Computed values

Q: What does HSE06 give for a Cd substitutional on Mg in orthorhombic MgPtPdAu [Pmmm, no. 47] (sublattice concentration 1/8)?
A: The N(E) within ~0.4 eV of EF is 0.370 states/eV per atom.

Q: What does GGA-PBEsol give for a Cd substitutional on Na (site 1 of 2) in rhombohedral KNa2SbCl6 [R3, no. 146] (sublattice concentration 1/8)?
A: The unit cell dimension a is 7.146 Å, the c is 19.03 Å, the doped-site bond distance d_avg, averaged over the 6 nearest neighbours is 2.627 Å and the per-atom volume change ΔV/V0 is -0.266 %.

Q: What does LDA give for Hf substituting for Sc in Sc2InAlN4 [Cmmm] (1 in 8) (remark: doubtful: it includes the strain energy of another functional's geometry)?
A: The energy of substitution is 0.23 eV.

Q: What does r²SCAN give for orthorhombic LaAuSTe [Pbcm, no. 57]?
A: The unit cell dimension a is 6.549 Å, the cell length b is 7.749 Å and the c is 8.096 Å.

Task: estimate the r²SCAN result for P substituting for Zn in ilmenite-type ZnSnO3 [R-3] (25% P).
Answer: unit cell dimension a 5.349 Å

Q: What does r²SCAN give for a (001) slab of MgV5Ru6 (around 13 Å thick, {110} surface in the parent cubic setting, substitutional Os on the outermost Ru sites)?
A: The work function Φ is 5.05 eV.

Task: estimate the HSE06 result for the (110) orthorhombic Ba2MgBi2 surface [Cmc2_1, no. 36] (t_film = 14.4 Å).
Answer: computed direct band gap 0.951 eV

Task: estimate the HSE06 result for Hg substituting for Ga (site 2 of 2) in VGa3 [I4/mmm] (1 in 27).
Answer: N(E) within ~0.4 eV of EF 0.215 states/eV per atom

Q: What does r²SCAN give for O substituting for N (next to 2 Hf and 4 Nb) in HfNb4N5 [I4/m] (1 in 20)?
A: The unit cell dimension a is 7.100 Å, the c is 4.373 Å, the doped-site bond distance d_avg, averaged over the 6 nearest neighbours is 2.370 Å and the per-atom volume change ΔV/V0 is 0.243 %.

Task: estimate the HSE06 result for a (100) slab of Ta2Al3 (approx. thickness 9 Å, Ru instead of the outermost Al).
Answer: work function Φ 4.15 eV

Task: estimate the r²SCAN result for a neutral vacant S site (3-fold site) in rhombohedral Rh3S8 [R-3, no. 148] (33-atom host supercell, Rh-rich regime).
Answer: formation energy E_f 0.96 eV

Q: What does SevenNet-0 (machine-learned potential) give for a Li substitutional on Pd (next to 7 Mg, 6 Pd and 1 Sn) in monoclinic Mg5Pd6Sn [P2/m, no. 10] (sublattice concentration 1/12) (remark: doubtful)?
A: The energy of substitution is 0.76 eV.